ZrTiTe4 (space group P2/m), Hf substituting for Ti, 1 in 4 by PBE+D3(BJ) → electronic density of states near the Fermi level (within about 0.4 eV) 0.411 states/eV per atom